DFT results

| Compound | Space group | Case | Theory | Result |
|---|---|---|---|---|
| ordered Hf0.25Ti0.75N | Cmmm, #65 | - | DFT (r2SCAN) | formation energy from the elements -1.9 eV/atom |
| NbMg2N3 | C2/c, #15 | - | hybrid DFT (HSE06) | computed direct band gap 3.02 eV; computed E_gap with SO coupling 2.31 eV |
| Al2Zn2Ca | I4/mmm, #139 | (110) facet | r2SCAN+rVV10 | workfunction 4.0 eV |
| LaP3O9 | C2221, #20 | (010) facet | r2SCAN+rVV10 | surface energy per unit area 0.8 J/m^2 |
| SiTeS | I212121, #24 | - | r2SCAN+rVV10 | total magnetic moment per atom 0.0 μB/atom |
| Fe9ZrHf2 | R-3m, #166 | (10-14) facet | DFT (r2SCAN) | surface energy per unit area 2.6 J/m^2 |
| Ga3CoZr3 | C2/m, #12 | - | DFT (r2SCAN) | maximum magnetic moment on an individual atom 1.34 μ_B; magnetisation μ_0M 0.00 T; absolute spin polarisation at the Fermi level 0.00 %; FM stabilisation energy against the most favourable competing order -50 meV per magnetic atom |
| Sc5Ge3N | P63/mcm, #193 | (11-22) facet | DFT (r2SCAN) | workfunction 3.6 eV |
| Sr3Ag2Ge3 | Cmcm | - | DFT (r2SCAN) | V/N 26 A^3/atom |
| ordered MgTe0.75S0.25 | P-43m, #215 | - | hybrid DFT (HSE06) | computed VBM–CBM gap 2.9 eV |
| RuMgGe | P4/nmm, #129 | - | r2SCAN+rVV10 | V/N 17 A^3/atom |
| In2PdSr | Cmcm, #63 | (010) facet | DFT (r2SCAN) | workfunction 2.6 eV |
| TiNb3O6 | R-3 | - | hybrid DFT (HSE06) | formation energy from the elements -2.7 eV/atom |
| Zn8Cd3BaTe12 | P1, #1 | - | HSEsol | computed VBM–CBM gap 1.7 eV |
| ZnBaGeSe4 | Ama2, #40 | (010) facet | r2SCAN+rVV10 | surface energy per unit area 0.5 J/m^2 |
| SnHf3O8 | P1, #1 | - | DFT (r2SCAN) | V/N 12 A^3/atom |